When a C atom (in C2H5Zn; bonded to 3 H and C) of the adsorbed product of the step ZnEt2 → ZnEt* + Et* on clean Ru(0001) surface (adsorption density 0.99 nm⁻²) is calculated with r2SCAN ΔSCF on r2SCAN+rVV10 geometries (remark: not checked against measurements; the product may have lower forms; a charge-transfer final state, so the main line may lie higher), the C 1s XPS chemical shift from C bound to 3 H and one C in gas-phase Zn(C2H5)2, with the work function of the surface before adsorption added is -1.21 eV and the final-state (screening) part of the C 1s shift (relative to C bonded to 3 H and C in gaseous ZnEt2, after adding the adsorbate-free surface's work function) is -1.74 eV. We ran r2SCAN-D4//ωB97X-D3(BJ) on the gas-phase dissociative ionization e⁻ + BCl(OiPr) → B(OiPr)⁺ + Cl + 2 e⁻ (remark: not checked against measurements) and found that its thermochemical threshold Eth(0 K) is 11.78 eV. When a Zn atom (neighbours O at 1.90, 1.93, 2.02 and 2.09 Å; nearest metal Zn at 2.88 Å; 2.78 Å from the defect) at interstitial H (charge 0; as H on metal; nearest metals Zn at 1.8 Å, Ga at 2.7 Å, Zn at 2.8 Å, Ga at 3.1 Å and Ga at 3.2 Å) in amorphous InGaZnO4 (cooled at 3 K/ps) is calculated with r²SCAN (remark: a learned potential made the glass; the isotropic part lacks core polarization; this form is never the stable one in HSE06), the ⁶⁷Zn isotropic hyperfine parameter A_iso is -5.6 MHz, the smallest-magnitude ⁶⁷Zn A-tensor principal component is -4.8 MHz, the intermediate-magnitude principal component of the zinc-67 hyperfine interaction is -5.8 MHz and the largest-magnitude principal component of the zinc-67 hyperfine interaction is -6.3 MHz. When structurally rearranged amorphous SiO2 carrying free OH groups after adsorbing 4.1 HCl molecules per square nanometer (1.45 nm² slab cell) is calculated with r2SCAN+rVV10 (remark: a rebuilt layer, which a real surface needn't reach; from a provisional projection; one patch of a glass that a learned potential made), the ICOHP(Cl-Si), mean for added Cl bonded to 1 Si is -8.05 eV and the ICOBI-derived mean bond order of Cl–Si bonds formed by added Cl having 1 Si in the first coordination shell is 0.90. When a slab model of the orthorhombic Pca21 Hf0.5Zr0.5O2 (001) surface (free-standing, 6 cation layers) (polar axis along c, alternating Hf and Zr planes, 2 H2O adsorbed on each surface and 1 H⁺ transferred from the positive to the negative surface per 26 Å² cell) is calculated with r2SCAN+rVV10 (remark: not checked against measurements), the cation interlayer distance d_1,2, counted from the positive polar face is 2.523 Å, the cation interlayer distance d_2,3, counted from the positive polar face is 2.516 Å, the cation interlayer distance d_3,4, counted from the positive polar face is 2.523 Å, the cation interlayer distance d_4,5, counted from the positive polar face is 2.532 Å and the cation interlayer distance d_5,6, counted from the positive polar face is 2.516 Å. We ran LAK on r2SCAN geometries on an O atom (bonded to 3 Ga at 1.82 to 2.04 Å) in amorphous ternary oxide containing gallium and zinc in a mole ratio of 5 to 1 (no defects, quench #2) (remark: such values missed their lab check; a learned potential made the glass) and found that its C_Q(¹⁷O) is 3.44 MHz. We ran r²SCAN on Ca at the Si position in zincblende Ge0.5Si0.5 and found that its no. of unpaired e⁻ (charge +1) is 1, its no. of unpaired e⁻ (charge 0) is 0.0, its no. of unpaired e⁻ (charge -1) is 1, its no. of unpaired e⁻ (charge -2) is 0.0, its Ca local moment for q = +1 (PAW sphere) is 0.07 μB and its Ca local moment for q = -1 (PAW sphere) is 0.03 μB. When vacancy-mediated migration of Li in nickel monosilicide [No. 62] (substitutional on the Si site, paired with a Si vacancy, b < a < c setting) is calculated with r²SCAN, the Bader charge on Li at the saddle point is 0.84 e, the Li magnetic moment at the saddle point is 0.0 μB, the relaxation volume at the saddle point is -5.5 Å^3, the minimum Li-Ni distance at the transition state is 2.35 Å and the minimum Li-Si distance at the transition state is 2.64 Å. We ran r2SCAN with HSE06 band edges + a hydrogenic model with r2SCAN's band mass on interstitial H in beta-Ga2O3 [C2/m] (remark: a lower state may be missing; the host's gap may be too narrow) and found that its donor level (1+/0) above Ev is 4.17 eV and its donor level (1+/0) below Ec is 0.03 eV. When a surface In atom (bonded to 3 P, and to O of the adsorbate; 0.5 Å below the adsorbate-free surface's top heavy atom) beside intact adsorbed MeOH on bare InP (110) substrate (adsorption density 0.68 nm⁻²) is calculated with HSE06 ΔSCF on r2SCAN+rVV10 geometries (remark: its lab check passed, but had no case like this; its calibration, in a metal, may not carry over), the In 3d5/2 XPS peak position on a binding-energy scale zeroed at the adsorbate-free surface's vacuum level and calibrated with one measured line is 449.31 eV. We ran r2SCAN+rVV10 on a C atom (bonded to H and 2 C; one of 3 alike) of intact adsorbed pyridine on bare monoclinic HfO2(001) (coverage 0.95 per nm²) (remark: the surface is metastable, as it has a lower form; a bond of the surface opens) and found that its bond distance R(C–H) is 1.08 Å, its shortest C–C bond length is 1.38 Å, its max. C-C bond distance is 1.39 Å and its perpendicular height above the outermost heavy atom of the adsorbate-free substrate is 2.8 Å. We ran BEEF-vdW on rescaled rev-vdW-DF2 geometries on a substitutional In impurity at a lattice site 4.6 Å beneath the (100) surface of Mo (remark: the same calculation in rev-vdW-DF2 missed its lab check on pure metals) and found that its formation energy of substitutional In at the Mo site relative to InH3(g) − 3/2 H2(g) and Mo(s) is -0.57 eV. We ran r2SCAN+rVV10 on the etch step Cl2(g) → 2 Cl (each on 4 Cu) (Cl2 breaking its Cl-Cl bond) on clean Cu(100) surface (1.01 nm² slab cell) (remark: not checked against measurements) and found that its reaction energy from the separated reactants to the product is -5.07 eV. We ran HISS on Be at the C position in 4H-carborundum (C k-site, spin moment 2 μB at q = +2, 3 μB at q = +1, not the ground-state structure at q = +2 but a metastable one) (remark: it has rearranged away from the named sites; one charge is never the lowest (negative U); such values missed their lab check) and found that its vertical emission energy for radiative electron capture at charge state +2 is 1.28 eV and its vertical photoionization energy for hole emission from charge state +2 is 2.40 eV. When a freestanding 0.64 nm (100) film of titanium(III) nitride [No. 225] (3-monolayer film, J ∥ [001], 300 K) is calculated with PBEsol on rescaled r2SCAN geometries (remark: not checked against measurements), the conductance per unit width in the ballistic limit is 8.83 G₀/nm, the ballistic electrical conductance divided by cross-section area is 1.08 ×10¹⁵ S/m², the specific ballistic conductance (G/A) divided by its bulk value is 0.957 and the conductivity normalised by its bulk value at the same constant τ is 0.913. When Mg-doped antipolar orthorhombic Pbca HfO2 with 3.12% Mg on the cation sites and 1.56% charge-compensating O vacancies on the O sites (polar-phase (001) in-plane lattice, ε∥ = 0%, this phase in its lowest-energy epitaxial orientation, single quasirandom Hf31MgO63 supercell) is calculated with r²SCAN (remark: not checked against measurements), the relative energy with respect to the ferroelectric Pca2_1 film is -11.3 meV per formula unit.